PET-MAD-S 1.6 (machine-learned potential) run on B3N2P (space group I-4m2) finished: elastic constant C44 = 300.6 GPa, Poisson's ratio (Hill average) = 0.173, Vickers hardness (empirical estimate) = 31.76 GPa, longitudinal speed of sound in a polycrystal = 12.64 km/s, transverse speed of sound in a polycrystal = 7.947 km/s, elastic Debye temperature = 1325 K
SevenNet-0 (machine-learned potential) run on scandium titanium indium oxide (Sc2TiInO) (space group P4/mmm, tetragonal) (remark: doubtful: it relaxed to a cell whose proportions differ from the given one's by over 8%) finished: elastic constant C44 = 26.27 GPa, Poisson's ratio (Hill average) = 0.339, longitudinal speed of sound in a polycrystal = 5.239 km/s, transverse speed of sound in a polycrystal = 2.588 km/s, elastic Debye temperature = 336.4 K
DFT (r2SCAN) run on Sr2K2NiO2Se2 (space group I4/mmm, tetragonal) (remark: doubtful) finished: elastic constant C44 = 27.08 GPa, Poisson's ratio (Hill average) = 0.256
PET-OMAD-S (machine-learned potential) run on intermetallic La2AuAl7 (space group P4mm, tetragonal) finished: elastic constant C44 = 33.91 GPa, Poisson's ratio (Hill average) = 0.312, longitudinal speed of sound in a polycrystal = 4.658 km/s, transverse speed of sound in a polycrystal = 2.433 km/s, elastic Debye temperature = 296.4 K
AM05 run on nickel aluminum phosphide (NiAlP) (space group F-43m, cubic) finished: elastic constant C44 = 79.28 GPa, Drude plasma energy (mean over directions) = 3.156 eV, resistivity times mean free path, ρλ (mean over directions) = 28.14 10⁻¹⁶ Ω m², Poisson's ratio (Hill average) = 0.345, longitudinal speed of sound in a polycrystal = 6.685 km/s, transverse speed of sound in a polycrystal = 3.250 km/s
PET-OMAD-S (machine-learned potential) run on LaAgMoWO8 (space group I-4, tetragonal) finished: elastic constant C44 = 18.38 GPa, highest zone-centre vibration of the computed cell = 892.6 cm⁻¹, energy of mixing from LaAgMo2O8 and LaAgW2O8 in the I-4 structure = -0.364 meV/atom, Poisson's ratio (Hill average) = 0.384, longitudinal speed of sound in a polycrystal = 3.941 km/s, transverse speed of sound in a polycrystal = 1.708 km/s
PET-OMat-S (machine-learned potential) run on intermetallic Ta2CrRh9 (space group P-3m1, trigonal) finished: elastic constant C44 = 131.7 GPa, Poisson's ratio (Hill average) = 0.243, longitudinal speed of sound in a polycrystal = 5.809 km/s, transverse speed of sound in a polycrystal = 3.382 km/s, elastic Debye temperature = 459.5 K
PET-OMAD-S (machine-learned potential) run on intermetallic LaIrAl6 (space group P4/mmm, tetragonal) finished: elastic constant C44 = 49.14 GPa, Poisson's ratio (Hill average) = 0.284, longitudinal speed of sound in a polycrystal = 5.166 km/s, transverse speed of sound in a polycrystal = 2.838 km/s, elastic Debye temperature = 352.3 K
DFT (PBEsol) run on ordered In0.875Al0.125P (space group F-43m, cubic) finished: elastic constant C44 = 44.63 GPa, Poisson's ratio (Hill average) = 0.291, Vickers hardness (empirical estimate) = 5.062 GPa, longitudinal speed of sound in a polycrystal = 5.011 km/s, transverse speed of sound in a polycrystal = 2.720 km/s, elastic Debye temperature = 310.3 K
DFT (r2SCAN) run on zirconium nickel silicide (ZrNi3Si2) (space group P6/mmm, hexagonal) (remark: doubtful) finished: elastic constant C44 = 110.3 GPa, Poisson's ratio (Hill average) = 0.247, longitudinal speed of sound in a polycrystal = 7.157 km/s, transverse speed of sound in a polycrystal = 4.149 km/s, elastic Debye temperature = 584.6 K
PET-OMat-S (machine-learned potential) run on In7NAs6 (space group R3, rhombohedral) finished: elastic constant C44 = 22.81 GPa, Poisson's ratio (Hill average) = 0.289, Vickers hardness (empirical estimate) = 3.937 GPa, longitudinal speed of sound in a polycrystal = 3.985 km/s, transverse speed of sound in a polycrystal = 2.171 km/s, elastic Debye temperature = 239.8 K
PET-OMAD-S (machine-learned potential) run on K4CdP2 (space group R-3m) finished: elastic constant C44 = 4.89 GPa, highest zone-centre vibration of the computed cell = 345.4 cm⁻¹, Poisson's ratio (Hill average) = 0.294, longitudinal speed of sound in a polycrystal = 3.460 km/s, transverse speed of sound in a polycrystal = 1.868 km/s, elastic Debye temperature = 189.8 K
MACE-MPA-0+D3(BJ) (machine-learned potential) run on SnPbTi2O6 (space group P4mm) finished: elastic constant C44 = 11.51 GPa, Poisson's ratio (Hill average) = 0.306, longitudinal speed of sound in a polycrystal = 3.951 km/s, transverse speed of sound in a polycrystal = 2.091 km/s, elastic Debye temperature = 290.0 K
DFT (PBEsol) run on Ga2Al2B3Sb7 (space group I-4m2, tetragonal) finished: elastic constant C44 = 47.55 GPa, Poisson's ratio (Hill average) = 0.258, Vickers hardness (empirical estimate) = 5.956 GPa, longitudinal speed of sound in a polycrystal = 4.738 km/s, transverse speed of sound in a polycrystal = 2.708 km/s, elastic Debye temperature = 311.5 K
PET-OMAD-S (machine-learned potential) run on Ba2SrB2O6 (space group R-3m, rhombohedral) finished: elastic constant C44 = 25.72 GPa, Poisson's ratio (Hill average) = 0.313, longitudinal speed of sound in a polycrystal = 5.062 km/s, transverse speed of sound in a polycrystal = 2.642 km/s, elastic Debye temperature = 359.1 K
vdW-DF-cx run on sodium lithium arsenide (NaLi2As) (space group Fm-3m, cubic) finished: elastic constant C44 = 23.89 GPa, Poisson's ratio (Hill average) = 0.207, longitudinal speed of sound in a polycrystal = 4.746 km/s, transverse speed of sound in a polycrystal = 2.884 km/s, elastic Debye temperature = 369.0 K
MACE-MPA-0 (machine-learned potential) run on intermetallic HfNi2Cu (space group I4/mmm, tetragonal) finished: elastic constant C44 = 102.9 GPa, Poisson's ratio (Hill average) = 0.315, longitudinal speed of sound in a polycrystal = 4.823 km/s, transverse speed of sound in a polycrystal = 2.505 km/s, elastic Debye temperature = 351.4 K
BEEF-vdW run on ZnAt2 (space group P-3m1) finished: elastic constant C44 = 1.18 GPa
DFT (r2SCAN) run on intermetallic TiRhAl2 (space group P4mm, tetragonal) finished: elastic constant C44 = 114.5 GPa
rigid-ion Morse (force field) run on lithium iron titanium oxide (LiFeTi2O6) (space group R3, rhombohedral) (remark: not the ground state) finished: elastic constant C44 = 66.66 GPa, Poisson's ratio (Hill average) = 0.282, longitudinal speed of sound in a polycrystal = 8.304 km/s, transverse speed of sound in a polycrystal = 4.575 km/s, elastic Debye temperature = 702.9 K
PET-MAD-S 1.6 (machine-learned potential) run on CaPd2Sn (space group R-3m) finished: elastic constant C44 = 19.68 GPa, Poisson's ratio (Hill average) = 0.284, longitudinal speed of sound in a polycrystal = 3.675 km/s, transverse speed of sound in a polycrystal = 2.018 km/s, elastic Debye temperature = 240.8 K
PET-OMat-S (machine-learned potential) run on intermetallic Rh2In3 (space group P-3m1, trigonal) finished: elastic constant C44 = 39.34 GPa, Poisson's ratio (Hill average) = 0.323, longitudinal speed of sound in a polycrystal = 4.215 km/s, transverse speed of sound in a polycrystal = 2.154 km/s, elastic Debye temperature = 265.9 K
PET-MAD-S 1.6 (machine-learned potential) run on YScZn2 (space group P4/mmm) finished: elastic constant C44 = 44.21 GPa, Poisson's ratio (Hill average) = 0.268, longitudinal speed of sound in a polycrystal = 4.684 km/s, transverse speed of sound in a polycrystal = 2.638 km/s, elastic Debye temperature = 319.0 K
PET-OMat-S (machine-learned potential) run on Mo3RhPt2 (space group P4/mmm) finished: elastic constant C44 = 176.6 GPa, Poisson's ratio (Hill average) = 0.279, longitudinal speed of sound in a polycrystal = 5.571 km/s, transverse speed of sound in a polycrystal = 3.085 km/s, elastic Debye temperature = 413.5 K